Simulation summary

Formula	Space group	Case	Method	Holes' conductivity mass on HSE06's bands [mₑ]
hexagonal boron nitride (BN)	P63/mmc	carriers: holes	a thermal average over PBEsol's bands (fitted to HSE06's)	1.630